Computed values

formula; symmetry; case; functional; result
B2 AgSc; Pm-3m; -; DFT-PBEsol; "near-Fermi-level density of states (DOS, window half-width ≈ 0.2 eV) 0.859 states/eV per atom; mean carrier speed at the Fermi energy 4.347 10⁵ m/s"
Ti2TaS4Se2; P3m1; cell parameters taken from TaHf2S4Se2; r²SCAN+D3(BJ); near-Fermi-level density of states (DOS, window half-width ≈ 0.2 eV) 0.619 states/eV per atom
ordered Y2Se0.5Te2.5; C2/m; under biaxial strain of -2.4% in the (010) plane; SG4; near-Fermi-level density of states (DOS, window half-width ≈ 0.2 eV) 0.157 states/eV per atom
MgSiB4; P6/mmm; cell parameters taken from MgAlB4; DFT-r2SCAN; near-Fermi-level density of states (DOS, window half-width ≈ 0.2 eV) 0.139 states/eV per atom
Ga4MgSr; P6/mmm; -; SCAN+rVV10; near-Fermi-level density of states (DOS, window half-width ≈ 0.2 eV) 0.426 states/eV per atom
CuNiZr4; I422; -; rSCAN; near-Fermi-level density of states (DOS, window half-width ≈ 0.2 eV) 1.006 states/eV per atom
V2U; Fd-3m; uniaxial [001] strain of +3%; HISS; "near-Fermi-level density of states (DOS, window half-width ≈ 0.2 eV) 1.208 states/eV per atom; E(ε) − E(0) 8.010 meV per atom; uniaxial normal stress (compression negative) 5.233 GPa"
Al8Ir; I4/mmm; -; DFT (LDA); near-Fermi-level density of states (DOS, window half-width ≈ 0.2 eV) 0.442 states/eV per atom
NbHf2Te3SSe2; Cm; -; r²SCAN+D3(BJ); "near-Fermi-level density of states (DOS, window half-width ≈ 0.2 eV) 0.417 states/eV per atom; Voigt–Reuss–Hill shear modulus 21.00 GPa; E_VRH 51.36 GPa; ν_VRH 0.223"
NiCoAs; P4/nmm; -; TPSS; near-Fermi-level density of states (DOS, window half-width ≈ 0.2 eV) 0.318 states/eV per atom
Sn6CuCo; R-3; -; DFT (LDA); near-Fermi-level density of states (DOS, window half-width ≈ 0.2 eV) 0.556 states/eV per atom
Sc5PSe4; I4/m; -; WC; near-Fermi-level density of states (DOS, window half-width ≈ 0.2 eV) 0.512 states/eV per atom
TaCr2MgO6; R3; cell parameters taken from MgV2TaO6; DFT-PBEsol; "near-Fermi-level density of states (DOS, window half-width ≈ 0.2 eV) 0.398 states/eV per atom; spin polarization near EF -8.97 %; highest spin magnetic moment among all atomic sites 2.416 μB"
Ga4BAs4Sb; R3m; -; DFT-PBEsol; near-Fermi-level density of states (DOS, window half-width ≈ 0.2 eV) 0.064 states/eV per atom
Ga5Ru2Sr; Immm; +1.5% shear deformation between [010] and [100]; HISS; "near-Fermi-level density of states (DOS, window half-width ≈ 0.2 eV) 0.395 states/eV per atom; E(ε) − E(0) 0.651 meV per atom; τ_shear 0.744 GPa"
Cu7Au3; C2/m; uniaxial [100] strain of -1.2%; DFT-r2SCAN; "near-Fermi-level density of states (DOS, window half-width ≈ 0.2 eV) 0.267 states/eV per atom; E(ε) − E(0) 0.818 meV per atom; uniaxial normal stress (compression negative) -1.715 GPa"